We ran TASK on indium oxyiodide (Pmmn) and found that its calculated excess of the least direct gap over the band gap in TASK is 0.31 eV.
When indium(I) chloride (P4/nmm) is calculated with TASK, the calculated excess of the least direct gap over the band gap in TASK is 0.09 eV.
When sodium hexachlorostannate (P-31m) is calculated with TASK, the calculated excess of the least direct gap over the band gap in TASK is 0.02 eV.
When thorium nitride fluoride (R-3m) is calculated with TASK, the calculated excess of the least direct gap over the band gap in TASK is 0.00 eV.
We ran TASK on LuSBr (Pmmn) and found that its calculated excess of the least direct gap over the band gap in TASK is 0.04 eV.
When alpha-yttrium fluorosulfide is calculated with TASK, the calculated excess of the least direct gap over the band gap in TASK is 0.00 eV.
We ran TASK on thorium nitride bromide (P4/nmm) and found that its calculated excess of the least direct gap over the band gap in TASK is 0.23 eV.
When CaCl6Sn2 (R-3m) is calculated with TASK, the calculated excess of the least direct gap over the band gap in TASK is 0.42 eV.
When layered LiCoO2 (R-3m) is calculated with TASK, the calculated excess of the least direct gap over the band gap in TASK is 0.04 eV.
We ran TASK on monoclinic scandium oxyfluoride (P2_1/c) and found that its calculated excess of the least direct gap over the band gap in TASK is 0.10 eV.
When Cl6Li2Ti (C2/m) is calculated with TASK, the calculated excess of the least direct gap over the band gap in TASK is 0.05 eV.
We ran TASK on MgHfN2 (R-3m) and found that its calculated excess of the least direct gap over the band gap in TASK is 1.24 eV.
When Cl6HgSn (P312) is calculated with TASK, the calculated excess of the least direct gap over the band gap in TASK is 0.40 eV.
When sodium fluoride (Pm-3m) is calculated with TASK, the calculated excess of the least direct gap over the band gap in TASK is 0.31 eV.
We ran TASK on Al2In2O7Zn (R3m) and found that its calculated excess of the least direct gap over the band gap in TASK is 0.00 eV.
When sodium hexafluoroscandate (Fm-3m) is calculated with TASK, the calculated excess of the least direct gap over the band gap in TASK is 0.00 eV.
We ran TASK on BeLiN (P4/nmm) and found that its calculated excess of the least direct gap over the band gap in TASK is 0.31 eV.
We ran TASK on CaLa3H11 (R3m) and found that its calculated excess of the least direct gap over the band gap in TASK is 1.02 eV.